DFT results

Cs$_2$TiWCl$_6$ [P$\bar{3}$m1] by r2SCAN meta-GGA (remark: doubtful: it includes the strain energy of another functional's geometry) → E$_f$ -1.53 eV atom⁻¹
LiTiPd$_2$ [Fm$\bar{3}$m] by GGA-PBEsol → V/N 14.1 A^3/atom
MgSnZn$_2$O$_4$ [P$\bar{4}$2m], +0.8% uniaxial strain parallel to [001] by GGA-PBEsol → V/N 13.5 A^3/atom
GaBP2 [P-4m2] by RPBE+D3 → computed direct gap E$_g$,dir 0.805 eV